Cs3ClBr2 in P-6m2, #187
functional: LDA
mean electron effective mass: 0.36 m_e